Computed values

| Crystal | Space group | Case | Method | Remark | Result |
|---|---|---|---|---|---|
| monoclinic In₂Ga₂S₃Se₃ | C2, #5 | (100) slab, film thickness 4.8 Å | mBEEF | doubtful: it includes the strain energy of another functional's geometry | γ_surf 0.20 J/m² |
| monoclinic Ge₄Si | C2/m, #12 | Vac_Ge⁰ (site 4 of 4), 30-site supercell | DFT (r2SCAN) | - | average outward breathing displacement of the defect's nearest neighbours -0.260 Å; largest displacement of a host atom 0.321 Å |
| Ag3NO3Se | R3c | Sn substituting for Se, 1 in 4 | PET-OMat-S (machine-learned potential) | - | substitution energy -0.64 eV |
| tetragonal FePt₂ intermetallic | I4/mmm, #139 | - | HSEsol | - | density of states N(E) averaged over approximately E_F ± 0.2 eV 0.411 states/eV per atom; spin polarization near E_F -37.07 %; maximum local spin moment 3.531 μB |
| rhombohedral cesium strontium tin selenide (Cs₄SrSn₃Se₉) | R3, #146 | Vac_Cs⁰ (8-fold site), relative to the pure elements, supercell of 34 atoms | rSCAN | doubtful: it includes the strain energy of another functional's geometry | formation energy E_f 3.71 eV |
| rhombohedral Pd₂AuBi₄ intermetallic | R3̄m, #166 | (101̄1) slab, film thickness 11.8 Å | hybrid DFT (HSE06) | doubtful | density of states N(E) averaged over approximately E_F ± 0.2 eV 0.242 states/eV per atom |
| tetragonal RbCl₂F | P4/mmm, #123 | Liᵢ⁰, 32-site supercell | hybrid DFT (HSE06) | - | computed max. energy gap near E_F 2.412 eV; computed HOMO-LUMO energy gap ΔE_HL 2.412 eV; total magnetic moment per cell 1 μB; maximum local spin moment 0.413 μB |
| hexagonal Zr₃N₂S | P6₃/mmc, #194 | Se_S, 1-in-6 replacement | DFT (r2SCAN) | - | cell parameter a 3.298 Å; c lattice constant 17.75 Å; average of the 6 shortest interatomic distances from the doping site 2.700 Å; per-atom volume change ΔV/V_0 0.762 % |
| tetragonal Ir₂InGa intermetallic | P4/mmm, #123 | (110) slab, film thickness 8.4 Å | HSE12s+SOC | - | computed E_g 0.00 eV |
| orthorhombic Ir₅RhAl₆ intermetallic | Cmmm, #65 | - | HISS | - | density of states N(E) averaged over approximately E_F ± 0.4 eV 0.172 states/eV per atom |
| monoclinic indium titanium fluoride (In₂TiF₆) | C2/m, #12 | - | DFT (r2SCAN) | doubtful: it relaxed to a cell whose proportions differ from the given one's by over 8% | formation energy -2.90 eV per atom |
| orthorhombic tantalum platinum telluride (TaPtTe₅) | Cmcm, #63 | - | r2SCAN+D3(BJ) | - | cell parameter a 3.736 Å; lattice constant b 13.54 Å; c lattice constant 15.50 Å |
| monoclinic InSbSe | Pm, #6 | two-dimensional structure, 1-layer-thick film | GAM | doubtful: it includes the strain energy of another functional's geometry | formation energy -0.21 eV per atom |
| Cu3VS2Te2 | Cmm2 | - | DFT (PBEsol) | - | effective mass of electrons 1.29 m_e |
| NbV2S6 | P-31m | - | r2SCAN+D3(BJ) | doubtful: the cell and its end members may not have kept one structure | VS₂–NbS₂ mixing energy (P3̄m1 endmembers as reference) -4.243 meV/atom |
| tetragonal V₈Mo intermetallic | I4/mmm, #139 | - | MACE-MPA-0 (machine-learned potential) | - | formation energy -0.03 eV per atom |